| crystal | symmetry | theory | density [g/cm³] | energy above competing phases [meV/atom] | cohesive energy [eV/atom] |
|---|---|---|---|---|---|
| ScMo2Co3Ge3 | Imm2 | r2SCAN+rVV10 | 7.86 | -18 | 5.18 |